Simulation summary

Calculations on Br_Se in Pd8Zn2Se (P4/mmm, tetragonal) (1 out of 4) with HSEsol yield an electronic density of states near the Fermi level (within about 0.4 eV) of 0.426 states/eV per atom. Calculations on Al_Sn (site 4 of 4) in Au2InSn3 (P-6m2, hexagonal) (1 out of 18) with DFT (PBEsol) (remark: doubtful) yield an electronic density of states near the Fermi level (within about 0.4 eV) of 0.455 states/eV per atom. Calculations on neutral V_Cu (site 1 of 4) in Cu9ZnGa2 (P4/mmm, tetragonal) (periodic cell with 48 atoms) with r²SCAN+rVV10 yield an electronic density of states near the Fermi level (within about 0.4 eV) of 0.276 states/eV per atom. With r2SCAN meta-GGA, we obtain for neutral Ni_Co in RuCoNi2Al4 (P4/mmm, tetragonal) (periodic cell with 32 atoms) an electronic density of states near the Fermi level (within about 0.4 eV) of 0.304 states/eV per atom, a spin polarisation in the vicinity of the Fermi level of 2.39 %, a net μ_spin per cell of 4.294 Bohr magnetons and a maximum spin magnetic moment on a single atom of 1.183 Bohr magnetons. With HSEsol, we obtain for Au10Zn2Bi (P-1, triclinic) an electronic density of states near the Fermi level (within about 0.4 eV) of 0.282 states/eV per atom. Calculations on Mg4ScTi3Rh4Pt4 (P-42m) with HSE06 hybrid DFT yield an electronic density of states near the Fermi level (within about 0.4 eV) of 0.397 states/eV per atom. With DFT-LDA, we obtain for CaAuIn (Pnma) an electronic density of states near the Fermi level (within about 0.4 eV) of 0.473 states/eV per atom. Calculations on FePdSb4 (P21/c, monoclinic) with r²SCAN+rVV10 yield an electronic density of states near the Fermi level (within about 0.4 eV) of 0.574 states/eV per atom. With DFT (PBEsol), we obtain for Mg substituting for Ag (site 2 of 3) in Pt3Ag5 (P4/mmm) (1 in 20) an electronic density of states near the Fermi level (within about 0.4 eV) of 0.712 states/eV per atom. Calculations on Cu_Au in PdAuAg6 (P-6m2, hexagonal) (1 out of 6) with vdW-DF3-opt1 yield an electronic density of states near the Fermi level (within about 0.4 eV) of 0.273 states/eV per atom. With DFT (PBEsol), we obtain for Mn_Pt in PtPd2Al (I4/mcm, tetragonal) (1 out of 8) an electronic density of states near the Fermi level (within about 0.4 eV) of 0.522 states/eV per atom, a spin polarisation in the vicinity of the Fermi level of 2.67 %, a net μ_spin per cell of 4.45 Bohr magnetons and a maximum spin magnetic moment on a single atom of 3.860 Bohr magnetons. With HLE17, we obtain for a neutral Yb vacancy in Yb4Bi3 (I-43d) (28-atom cell) an electronic density of states near the Fermi level (within about 0.4 eV) of 0.713 states/eV per atom. With HISS, we obtain for neutral Ti_Nb in K3TiNb2O9 (P-3m1, trigonal) (periodic cell with 30 atoms) an electronic density of states near the Fermi level (within about 0.4 eV) of 0.367 states/eV per atom. Calculations on Y4P4Te3Se (Cm) with BLYP yield an electronic density of states near the Fermi level (within about 0.4 eV) of 0.254 states/eV per atom. Calculations on neutral V_Ga (site 2 of 5) in Ga5N4P (R3m, rhombohedral) (periodic cell with 30 atoms) with r²SCAN+D4+SOC yield an electronic density of states near the Fermi level (within about 0.4 eV) of 0.262 states/eV per atom. With DFT (PBEsol), we obtain for MgNb2Ir3 (P4/mmm, tetragonal) an electronic density of states near the Fermi level (within about 0.4 eV) of 0.739 states/eV per atom. Calculations on Sr2MgAu3Al4 (C222, orthorhombic) with r²SCAN-L yield an electronic density of states near the Fermi level (within about 0.4 eV) of 0.491 states/eV per atom. With r2SCAN meta-GGA, we obtain for Nb2CN (Imm2, orthorhombic) an electronic density of states near the Fermi level (within about 0.4 eV) of 0.487 states/eV per atom, an arithmetic mean of the Voigt and Reuss shear moduli of 176.8 GPa, a Young's modulus (Voigt–Reuss–Hill average) of 444.0 GPa, a NbN–NbC mixing energy (P-6m2 endmembers as reference) of -31.10 meV atom⁻¹, a Poisson's ratio (Voigt–Reuss–Hill average) of 0.256 and a polycrystalline longitudinal elastic wave velocity vl of 8.275 km/s. Calculations on neutral N_i in Rh2NiAl (P4/mmm, tetragonal) (periodic cell with 32 atoms) with HSE06 hybrid DFT yield an electronic density of states near the Fermi level (within about 0.4 eV) of 0.605 states/eV per atom. Calculations on Mn substituting for Nb (12-fold site) in Nb3B2 (P4/mbm) (8.33% Mn) with optB88-vdW yield an electronic density of states near the Fermi level (within about 0.4 eV) of 0.376 states/eV per atom. With DFT (PBEsol), we obtain for Zr4ZnGa (I422, tetragonal) an electronic density of states near the Fermi level (within about 0.4 eV) of 0.972 states/eV per atom. With mTASK, we obtain for Ti8N4O (P-4m2, tetragonal) an electronic density of states near the Fermi level (within about 0.4 eV) of 0.526 states/eV per atom. With GAM, we obtain for a neutral Mo vacancy in Mo2Si3C5 (Cm) (30-atom cell) (remark: doubtful: the average over energy may be far from the value at the Fermi level itself, and can even change the other way) an electronic density of states near the Fermi level (within about 0.4 eV) of 0.408 states/eV per atom. With SCAN+rVV10, we obtain for neutral V_Os in BaOs4Sb12 (Im-3, cubic) (periodic cell with 34 atoms) an electronic density of states near the Fermi level (within about 0.4 eV) of 0.438 states/eV per atom. With r2SCAN meta-GGA, we obtain for Cu_Mn in B2 MnPd (1 out of 16) an electronic density of states near the Fermi level (within about 0.4 eV) of 0.453 states/eV per atom, a spin polarisation in the vicinity of the Fermi level of -2.37 %, a net μ_spin per cell of 4.618 Bohr magnetons and a maximum spin magnetic moment on a single atom of 4.280 Bohr magnetons. With r2SCAN meta-GGA, we obtain for Cd_Ta in TaMoN (P4/nmm, tetragonal) (1 out of 8) an electronic density of states near the Fermi level (within about 0.4 eV) of 0.259 states/eV per atom. With HSE06 hybrid DFT, we obtain for Cu_Au (next to 8 Au and 4 Mo) in MoNiAu2 (P4mm, tetragonal) (1 out of 16) (remark: doubtful: the cells may differ in a second way, such as a distortion that only some of them made, so their differences needn't come from the stated change) an electronic density of states near the Fermi level (within about 0.4 eV) of 0.446 states/eV per atom. With r2SCAN meta-GGA, we obtain for Sn_Ga in NbRhCoGa (F-43m, cubic) (1 out of 8) an electronic density of states near the Fermi level (within about 0.4 eV) of 0.240 states/eV per atom, a spin polarisation in the vicinity of the Fermi level of 31.60 %, a net μ_spin per cell of 16.98 Bohr magnetons and a maximum spin magnetic moment on a single atom of 1.700 Bohr magnetons. Calculations on neutral V_Se (6-fold site) in Sn3Se4 (R-3m, rhombohedral) (periodic cell with 28 atoms) with rVV10 yield an electronic density of states near the Fermi level (within about 0.4 eV) of 0.491 states/eV per atom. With r²SCAN+rVV10, we obtain for As substituting for Ge (7-fold site) in Y2PtAl6Ge4 (R-3m) (1 in 16) an electronic density of states near the Fermi level (within about 0.4 eV) of 0.239 states/eV per atom. With HSE06 hybrid DFT, we obtain for Ga_Ge in Ba4GeP (Fddd, orthorhombic) (1 out of 4) an electronic density of states near the Fermi level (within about 0.4 eV) of 0.485 states/eV per atom. With SCAN+rVV10, we obtain for an isolated sheet of SnAsTe3 an electronic density of states near the Fermi level (within about 0.4 eV) of 0.432 states/eV per atom.